Simulation summary

[LAK on r2SCAN geometries] amorphous InGaZnO4 (cooled at 3 K/ps), In atom (bonded to 6 O at 2.10 to 2.59 Å), defect-free, quenched sample 1 (remark: such values missed their lab check, which had only other elements; a learned potential made the glass): ¹¹⁵In C_Q = -258 MHz